First-principles data

According to r²SCAN shifted to the HSE06 gap, Th2N2Se in P63/mmc has a calculated absorption onset energy minus bandgap of 0.60 eV, a threshold energy for direct absorption of 10 per micrometer of 4.01 eV, an optical absorption coefficient for vertical transitions at a wavelength of 589 nm of 0.00 per μm and an ideal solar cell efficiency for a 0.5 μm thick absorber with direct absorption only of 6.6 %.

According to DFT-r2SCAN, MgYZn₄ in P6/mmm has a resistivity × MFP, worst axis of 11.8 ×10⁻¹⁶ Ω m².

According to DFT-r2SCAN, Al₃La₃MnSi₂ in P6̄2m has an Al 3p orbital occupancy per atom of 2.1, a band center ε_3p − E_F of occupied Al states of -2.81 eV, a Si 3p orbital occupancy per atom of 2.9 and a band center ε_3p − E_F of occupied Si states of -2.29 eV.

At the r²SCAN+rVV10 level, C₁₀H₁₈N₂NiO₈ in P2₁/c shows a hydrostatic pressure coefficient of the energy gap of 36.1 meV/GPa, a calculated change in band gap per unit volumetric strain of -0.71 eV, a calculated derivative of the smallest direct gap with respect to ln V of 1.06 eV, a d ln μ/d ln V of the magnetic moment μ of -0.02 and a bulk modulus of 19.6 GPa.